Computed values

| formula | method | remark | distance to the nearest Ag atom (at its lowest site) [Å] | height above the clean surface's outermost atom (at its lowest site) [Å] | Bader charge (at its lowest site) [e] | magnitude of its Hirshfeld spin moment (at its lowest site) [μB] |
|---|---|---|---|---|---|---|
| a single Mo adatom on Ag(110) | r2SCAN+rVV10 | the adatom is metastable, as it's lower once it enters or rearranges the surface | 2.82 | 1.39 | 0.42 | 4.30 |